{"formula": "near-interfacial H_i defect in an a-HfO2/a-In2O3 stack", "case": "site in a-In2O3 at 6.8 Å from interface no. 2, bound to 1 O in the +1 state and to 2 In in the -1 state", "xc": "HSE", "remark": "one site in one model", "net magnetic moment (spin only) in charge state +1 [μ_B]": 0.00, "nearest-neighbor distance of the H atom, to O, charge state +1 [angstrom]": 0.969, "IAO-based partial atomic charge on H at total charge +1 [e]": 0.36}
{"formula": "amorphous HfO2 with 6.7×10¹⁴ OH/cm²", "case": "reaction O-H* + HfCl4 → O-HfCl3* + HCl at a full inhibitor layer of trimethoxy(phenyl)silane (bound by SiPh(OMe)3 + H* → SiC8H11O2* + CH4O; 2.5 per nm²), less one molecule per cell,, 1.19 nm² supercell, gas pressure 10 Pa", "xc": "transition-state theory on rev-vdW-DF2//r2SCAN+rVV10", "remark": "not checked against measurements; one patch of a glass that a learned potential made; the reference layer relaxed to a lower form; with estimated vibrations", "log10 of net reaction events per site per second at 150 °C, disregarding competing reactions": -6.1, "log10 of net reaction events per site per second at 250 °C, disregarding competing reactions": -2.5, "log10 of net reaction events per site per second at 350 °C, disregarding competing reactions": 0.0}
{"formula": "β-Si3N4", "case": "Si_N-H_i, charge 0, C1 but nearly Cs symmetry, local vibrational mode: the highest of 2, mainly a stretch of Si-H", "xc": "RPBE at r2SCAN's lattice", "wave number within the harmonic approximation [cm^-1]": 2240}
{"formula": "GaN", "case": "O_N-F_i, charge +1, spin 1/2, about C1 symmetry, nucleus: Ga with 4 N at 1.95 to 1.96 Å, 2.7 Å from the atom with the most spin", "xc": "PBEsol on HSE06 geometries", "remark": "this charge is never the stable one", "Voronoi atomic spin population ρ [electrons]": 0.000}